Calculated properties

- amorphous InGaZnO_x (In/Ga/Zn molar ratio 1/4/1), Ga atom (bonded to 4 O; 3.93 Å from the defect) at an O vacancy holding two H (charge 0; as two H on metals; the missing O was bonded to 3 Ga and 1 Zn; nearest metals Ga at 1.7 Å, Ga at 2.0 Å, Ga at 2.4 Å, Zn at 2.7 Å and Ga at 3.5 Å): DFT (r2SCAN) (remark: not checked against measurements; a learned potential made the glass; with the core hole its sign may differ) initial-state gallium 1s core-electron binding energy minus its mean value in the film without defects -0.02 eV, initial-state chemical shift of the Ga 1s XPS binding energy from the same atom's defect-free value -0.27 eV
- amorphous oxide of Ga and Zn in the atomic ratio 5:1, Ga atom (bonded to 4 O; 1.86 Å from the defect) at an O vacancy (charge +2; the missing O was bonded to 3 Ga; nearest metals Ga at 1.9 Å, Ga at 2.8 Å, Ga at 2.9 Å, Ga at 3.1 Å and Ga at 3.6 Å): DFT (r2SCAN) (remark: not checked against measurements; a learned potential made the glass; includes a lasting rearrangement of the glass; without the cell's charged background, about 0.2 eV higher per unit of positive charge; with the core hole its sign may differ) initial-state gallium 1s core-electron binding energy minus its mean value in the film without defects 0.80 eV, initial-state chemical shift of the Ga 1s XPS binding energy from the same atom's defect-free value 0.98 eV
- amorphous InGaZnO_x (In/Ga/Zn molar ratio 2/3/1), Ga atom (bonded to 4 O; 3.96 Å from the defect) at an O vacancy holding one H (charge +1; as H on metal; the missing O was bonded to 1 In, 2 Ga and 1 Zn; nearest metals Ga at 1.8 Å, Zn at 2.2 Å, In at 2.4 Å, Ga at 3.1 Å and Zn at 3.5 Å): DFT (r2SCAN) (remark: not checked against measurements; a learned potential made the glass; includes a lasting rearrangement of the glass; without the cell's charged background, about 0.2 eV higher per unit of positive charge; with the core hole its sign may differ) initial-state gallium 1s core-electron binding energy minus its mean value in the film without defects 0.14 eV, initial-state chemical shift of the Ga 1s XPS binding energy from the same atom's defect-free value 0.08 eV
- amorphous oxide of Ga and Zn in the atomic ratio 2:1, Ga atom (neighbours O at 1.84, 1.85 and 1.88 Å; H at 1.54 Å; nearest metal Zn at 3.11 Å; 1.54 Å from the defect) at interstitial H (charge -1; as H on metal; nearest metals Ga at 1.5 Å, Ga at 2.6 Å, Ga at 2.8 Å, Ga at 3.1 Å and Zn at 3.1 Å): DFT (r2SCAN) (remark: not checked against measurements; a learned potential made the glass; usually not the lowest form at this charge; includes a lasting rearrangement of the glass; without the cell's charged background, about 0.2 eV higher per unit of positive charge; with the core hole its sign may differ) initial-state gallium 1s core-electron binding energy minus its mean value in the film without defects -0.25 eV, initial-state chemical shift of the Ga 1s XPS binding energy from the same atom's defect-free value -0.10 eV
- amorphous oxide of In and Ga in the atomic ratio 1:1, Ga atom (bonded to 6 O; to 4 O without the defect; 3.82 Å from the defect) at an O vacancy (charge 0; the missing O was bonded to 1 In and 2 Ga; nearest metals In at 1.3 Å, Ga at 1.6 Å, In at 3.5 Å, Ga at 3.5 Å and Ga at 3.5 Å): DFT (r2SCAN) (remark: not checked against measurements; a learned potential made the glass; includes a lasting rearrangement of the glass; with the core hole its sign may differ) initial-state gallium 1s core-electron binding energy minus its mean value in the film without defects -0.04 eV, initial-state chemical shift of the Ga 1s XPS binding energy from the same atom's defect-free value 0.07 eV
- a-InGaZnO4 (cooling rate 3 K/ps), Ga atom (bonded to 4 O; 3.69 Å from the defect) at an O vacancy holding one H (charge -1; as H on metal; the missing O was bonded to 1 In, 1 Ga and 1 Zn; nearest metals Zn at 1.7 Å, In at 2.0 Å, Ga at 2.6 Å, Ga at 3.4 Å and Ga at 3.6 Å): DFT (r2SCAN) (remark: not checked against measurements; a learned potential made the glass; metals trap two of the electrons, and in HSE06 such forms are almost never as stable as charge +1; without the cell's charged background, about 0.2 eV higher per unit of positive charge; with the core hole its sign may differ) initial-state gallium 1s core-electron binding energy minus its mean value in the film without defects -0.18 eV, initial-state chemical shift of the Ga 1s XPS binding energy from the same atom's defect-free value -0.04 eV
- Ga2O3 in the amorphous phase, Ga atom (bonded to 4 O; 3.21 Å from the defect) at an O vacancy with one H 2.1 Å away (charge -1; as H on metal; the missing O was bonded to 3 Ga; the metals nearest to the vacant site are Ga at 1.4 Å, Ga at 1.6 Å, Ga at 2.2 Å, Ga at 3.2 Å and Ga at 3.6 Å): DFT (r2SCAN) (remark: not checked against measurements; a learned potential made the glass; metals trap two of the electrons; without the cell's charged background, about 0.2 eV higher per unit of positive charge; with the core hole its sign may differ) initial-state gallium 1s core-electron binding energy minus its mean value in the film without defects -0.25 eV, initial-state chemical shift of the Ga 1s XPS binding energy from the same atom's defect-free value -0.26 eV
- amorphous InGaZnO_x (In/Ga/Zn molar ratio 3/2/1), Ga atom (bonded to 4 O; 3.56 Å from the defect) at an O vacancy (charge +2; the missing O was bonded to 1 In, 1 Ga and 1 Zn; nearest metals Ga at 2.2 Å, In at 2.5 Å, Zn at 2.6 Å, In at 3.1 Å and Ga at 3.5 Å): DFT (r2SCAN) (remark: not checked against measurements; a learned potential made the glass; without the cell's charged background, about 0.2 eV higher per unit of positive charge; with the core hole its sign may differ) initial-state gallium 1s core-electron binding energy minus its mean value in the film without defects 0.20 eV, initial-state chemical shift of the Ga 1s XPS binding energy from the same atom's defect-free value -0.07 eV
- amorphous oxide of In and Ga in the atomic ratio 1:5, Ga atom (bonded to 4 O; to 5 O without the defect; 3.81 Å from the defect) at an O vacancy holding one H (charge +1; as H on metal; the missing O was bonded to 3 Ga; nearest metals Ga at 2.0 Å, Ga at 2.1 Å, Ga at 2.2 Å, In at 3.5 Å and In at 3.7 Å): DFT (r2SCAN) (remark: not checked against measurements; a learned potential made the glass; without the cell's charged background, about 0.2 eV higher per unit of positive charge; with the core hole its sign may differ) initial-state gallium 1s core-electron binding energy minus its mean value in the film without defects 0.35 eV, initial-state chemical shift of the Ga 1s XPS binding energy from the same atom's defect-free value 0.18 eV
- amorphous oxide of Ga and Zn in the atomic ratio 1:1, Ga atom (bonded to 4 O; 2.41 Å from the defect) at interstitial H (charge +1; as a hydroxyl; nearest metals Zn at 2.3 Å, Zn at 2.3 Å, Ga at 2.4 Å, Zn at 2.5 Å and Ga at 3.0 Å): DFT (r2SCAN) (remark: not checked against measurements; a learned potential made the glass; without the cell's charged background, about 0.2 eV higher per unit of positive charge; with the core hole its sign may differ) initial-state gallium 1s core-electron binding energy minus its mean value in the film without defects 0.02 eV, initial-state chemical shift of the Ga 1s XPS binding energy from the same atom's defect-free value 0.31 eV
- amorphous In-Ga oxide (In:Ga = 2:1), Ga atom (bonded to 5 O; 3.86 Å from the defect) at an O vacancy holding one H (charge +1; as H on metal; the missing O was bonded to 4 In; nearest metals In at 2.2 Å, In at 2.2 Å, In at 2.4 Å, In at 2.6 Å and In at 3.6 Å): DFT (r2SCAN) (remark: not checked against measurements; a learned potential made the glass; without the cell's charged background, about 0.2 eV higher per unit of positive charge; with the core hole its sign may differ) initial-state gallium 1s core-electron binding energy minus its mean value in the film without defects 0.05 eV, initial-state chemical shift of the Ga 1s XPS binding energy from the same atom's defect-free value 0.06 eV
- amorphous InGaZnO_x (In/Ga/Zn molar ratio 2/1/2), Ga atom (with a share of the trapped electrons; neighbours O at 1.92, 1.94 and 2.01 Å; nearest metal Zn at 2.49 Å; 1.58 Å from the defect) at an O vacancy (charge 0; the missing O was bonded to 2 In, 1 Ga and 1 Zn; nearest metals Zn at 1.5 Å, Ga at 1.6 Å, In at 2.7 Å, In at 2.7 Å and Zn at 3.2 Å): DFT (r2SCAN) (remark: not checked against measurements; a learned potential made the glass; with the core hole its sign may differ) initial-state gallium 1s core-electron binding energy minus its mean value in the film without defects 0.18 eV, initial-state chemical shift of the Ga 1s XPS binding energy from the same atom's defect-free value 0.21 eV
- amorphous InGaZnO_x (In/Ga/Zn molar ratio 2/1/3), Ga atom (bonded to 4 O; 3.73 Å from the defect) at an O vacancy (charge +2; the missing O was bonded to 2 In and 1 Zn; nearest metals In at 2.3 Å, In at 2.5 Å, Zn at 2.8 Å, Ga at 2.9 Å and Ga at 3.0 Å): DFT (r2SCAN) (remark: not checked against measurements; a learned potential made the glass; without the cell's charged background, about 0.2 eV higher per unit of positive charge; with the core hole its sign may differ) initial-state gallium 1s core-electron binding energy minus its mean value in the film without defects -0.07 eV, initial-state chemical shift of the Ga 1s XPS binding energy from the same atom's defect-free value 0.06 eV
- amorphous In-Ga-Zn oxide (In:Ga:Zn = 1:2:1), Ga atom (bonded to 4 O; 3.64 Å from the defect) at an O vacancy (charge +2; the missing O was bonded to 1 In and 2 Ga; nearest metals Ga at 2.1 Å, Ga at 2.3 Å, In at 3.2 Å, In at 3.4 Å and Ga at 3.5 Å): DFT (r2SCAN) (remark: not checked against measurements; a learned potential made the glass; the structure isn't a minimum in HSE06; includes a lasting rearrangement of the glass; without the cell's charged background, about 0.2 eV higher per unit of positive charge; with the core hole its sign may differ) initial-state gallium 1s core-electron binding energy minus its mean value in the film without defects 0.67 eV, initial-state chemical shift of the Ga 1s XPS binding energy from the same atom's defect-free value 0.45 eV
- amorphous InGaZnO_x (In/Ga/Zn molar ratio 4/1/1), Ga atom (bonded to 5 O; 3.70 Å from the defect) at an O vacancy (charge +2; the missing O was bonded to 4 In; nearest metals In at 2.2 Å, In at 2.4 Å, In at 2.5 Å, In at 2.7 Å and In at 3.6 Å): DFT (r2SCAN) (remark: not checked against measurements; a learned potential made the glass; without the cell's charged background, about 0.2 eV higher per unit of positive charge; with the core hole its sign may differ) initial-state gallium 1s core-electron binding energy minus its mean value in the film without defects 0.20 eV, initial-state chemical shift of the Ga 1s XPS binding energy from the same atom's defect-free value 0.20 eV
- amorphous oxide of In and Ga in the atomic ratio 1:2, Ga atom (bonded to 4 O; 3.68 Å from the defect) at an O vacancy (charge +2; the missing O was bonded to 2 In and 1 Ga; nearest metals Ga at 2.1 Å, In at 2.2 Å, In at 2.4 Å, Ga at 2.9 Å and Ga at 3.4 Å): DFT (r2SCAN) (remark: not checked against measurements; a learned potential made the glass; without the cell's charged background, about 0.2 eV higher per unit of positive charge; with the core hole its sign may differ) initial-state gallium 1s core-electron binding energy minus its mean value in the film without defects 0.02 eV, initial-state chemical shift of the Ga 1s XPS binding energy from the same atom's defect-free value 0.04 eV
- amorphous In-Ga oxide (In:Ga = 3:1), Ga atom (neighbours O at 1.89, 1.89, 1.92 and 2.00 Å; H at 1.81 Å; nearest metal In at 3.11 Å; 1.81 Å from the defect) at an O vacancy holding one H (charge +1; as H on metal; the missing O was bonded to 3 In and 1 Ga; nearest metals Ga at 2.0 Å, In at 2.1 Å, In at 2.2 Å, In at 2.4 Å and In at 3.6 Å): DFT (r2SCAN) (remark: not checked against measurements; a learned potential made the glass; without the cell's charged background, about 0.2 eV higher per unit of positive charge; with the core hole its sign may differ) initial-state gallium 1s core-electron binding energy minus its mean value in the film without defects 0.49 eV, initial-state chemical shift of the Ga 1s XPS binding energy from the same atom's defect-free value 0.33 eV